DFT results

At the transition-state theory with Eckart tunneling on r2SCAN-D4//ωB97X-D3(BJ) level, PtCl2(CO) + NH3 → PtH(NH2)Cl2(CO) (gas phase, oxidative addition) (remark: the same calculation in ωB97M-V missed its lab check on rates; may be far slower at low pressure; the pair may be trapped as a complex) shows a base-10 logarithm of the limiting high-pressure rate constant k_∞ in cm³ molecule⁻¹ s⁻¹ at 100 °C of -17.9, a base-10 logarithm of the limiting high-pressure rate constant k_∞ in cm³ molecule⁻¹ s⁻¹ at 200 °C of -17.0, a base-10 logarithm of the limiting high-pressure rate constant k_∞ in cm³ molecule⁻¹ s⁻¹ at 300 °C of -16.4 and a base-10 logarithm of the limiting high-pressure rate constant k_∞ in cm³ molecule⁻¹ s⁻¹ at 400 °C of -15.9.